Calculations on Ag2Mg6Ba in P4/mmm with PET-OMat-S (machine-learned potential) yield a Hill shear modulus of 11.68 GPa, an E_VRH of 31.34 GPa, an elastic constant C11 of 41.56 GPa, an elastic constant C12 of 26.54 GPa, an elastic constant C13 of 31.16 GPa and an elastic constant C33 of 36.81 GPa.
With MACE-MPA-0 (machine-learned potential), we obtain for Rh4Cr3 in C2/m a Hill shear modulus of 100.1 GPa, an E_VRH of 254.0 GPa and a ν_VRH of 0.269.
With HSE06, we obtain for ZrTiNi2Ge2 in P-4m2 a Hill shear modulus of 91.82 GPa, an E_VRH of 230.4 GPa, a mixing enthalpy with respect to F-43m TiNiGe and F-43m ZrNiGe of 21.71 meV/atom, a ν_VRH of 0.255, a polycrystalline P-wave velocity of 6.274 km/s and an aggregate shear-wave velocity VS of 3.599 km/s.
With PET-OMat-S (machine-learned potential), we obtain for MnFe6Pt3Ni4 in P4mm a Hill shear modulus of 88.78 GPa, an E_VRH of 227.8 GPa, an elastic constant C11 of 322.6 GPa, an elastic constant C12 of 46.16 GPa, an elastic constant C13 of 144.7 GPa and an elastic constant C33 of 261.0 GPa.
With PBEsol, we obtain for Sr2HgP2 in Cmc21 a Hill shear modulus of 29.07 GPa, an E_VRH of 72.87 GPa and a ν_VRH of 0.253.
With PBEsol, we obtain for PtFeHf2Sb2 in I-42d a Hill shear modulus of 74.03 GPa, an E_VRH of 191.5 GPa, an elastic constant C11 of 252.3 GPa, an elastic constant C12 of 109.5 GPa, an elastic constant C13 of 101.4 GPa and an elastic constant C33 of 259.1 GPa.
Calculations on Cu4WMoHf10 in Cmmm with MACE-MPA-0 (machine-learned potential) (remark: doubtful: it relaxed to a cell whose proportions differ from the given one's by over 8%) yield a Hill shear modulus of 24.75 GPa, an E_VRH of 68.36 GPa, an ω_max(Γ) of the simulation cell of 125.5 cm^-1, a mixing enthalpy with respect to I4/mmm Hf5MoCu2 and I4/mmm Hf5WCu2 of -0.007 meV/atom, a ν_VRH of 0.381 and a polycrystalline P-wave velocity of 3.166 km/s.
With SevenNet-l3i5 (machine-learned potential), we obtain for Bi2ZnSc6 in P-62m a Hill shear modulus of 21.78 GPa, an E_VRH of 58.22 GPa, an elastic constant C11 of 90.47 GPa, an elastic constant C12 of 44.61 GPa, an elastic constant C13 of 50.21 GPa and an elastic constant C33 of 66.94 GPa.
With SevenNet-l3i5 (machine-learned potential), we obtain for In2Au6Pd in C2/m a Hill shear modulus of 7.46 GPa, an E_VRH of 21.91 GPa, a ν_VRH of 0.468, a polycrystalline P-wave velocity of 2.879 km/s, an aggregate shear-wave velocity VS of 0.704 km/s and a ΘD (elastic) of 90.31 K.
With SevenNet-0 (machine-learned potential), we obtain for Sn2NbBa3O9 in P-3m1 a Hill shear modulus of 69.71 GPa, an E_VRH of 171.3 GPa, an ω_max(Γ) of the simulation cell of 514.6 cm^-1, a ν_VRH of 0.229, a polycrystalline P-wave velocity of 5.500 km/s and an aggregate shear-wave velocity VS of 3.262 km/s.
Calculations on Al2Ga2P3As in Cmm2 with PET-OMat-S+D3(BJ) (machine-learned potential) yield a Hill shear modulus of 45.97 GPa, an E_VRH of 115.8 GPa, a ν_VRH of 0.260, a hardness (Vickers, empirical estimate) of 6.942 GPa, a polycrystalline P-wave velocity of 6.276 km/s and an aggregate shear-wave velocity VS of 3.574 km/s.
Calculations on Sn2SiGeS4Se4 in P1 with MACE-MPA-0+D3(BJ) (machine-learned potential) yield a Hill shear modulus of 19.61 GPa, an E_VRH of 50.44 GPa, an ω_max(Γ) of the simulation cell of 364.9 cm^-1, a mixing enthalpy with respect to Cm SnGeS2Se2 and Cm SnSiS2Se2 of -4.006 meV/atom and a ν_VRH of 0.286.
With PET-OMat-S (machine-learned potential), we obtain for In5SnAs3Te in P1 a Hill shear modulus of 19.63 GPa, an E_VRH of 50.56 GPa, an ω_max(Γ) of the simulation cell of 203.3 cm^-1, a ν_VRH of 0.288, a polycrystalline P-wave velocity of 3.525 km/s and an aggregate shear-wave velocity VS of 1.925 km/s.
Calculations on V3Ti2Si4 in P21/c with PET-OMat-S (machine-learned potential) yield a Hill shear modulus of 108.3 GPa, an E_VRH of 267.8 GPa, a ν_VRH of 0.236, a polycrystalline P-wave velocity of 8.095 km/s, an aggregate shear-wave velocity VS of 4.759 km/s and a ΘD (elastic) of 652.8 K.
Calculations on PbInZn4Si2As8 in Amm2 with PET-OMat-S (machine-learned potential) yield a Hill shear modulus of 27.55 GPa, an E_VRH of 71.27 GPa, an ω_max(Γ) of the simulation cell of 382.2 cm^-1, a mixing enthalpy with respect to I-42m Zn2InSiAs4 and I-42m Zn2PbSiAs4 of -4.579 meV/atom, a ν_VRH of 0.293 and a polycrystalline P-wave velocity of 4.228 km/s.
Calculations on Ni6Pt2CoFe3 in Pm with EAM (force field) yield a Hill shear modulus of 56.82 GPa, an E_VRH of 154.3 GPa, an ω_max(Γ) of the simulation cell of 299.6 cm^-1, a mixing enthalpy with respect to Pm FePtNi2 and Pm FeCoNi2 of 1.534 meV/atom, a ν_VRH of 0.358 and a polycrystalline P-wave velocity of 4.673 km/s.